Calculated properties

[PBE] CuGa2 (space group P4/mmm, tetragonal), at the lattice parameters of Al2Cu: wavenumber of the lowest-lying optical phonon at the Brillouin zone centre (negative if imaginary) = 37.17 cm-1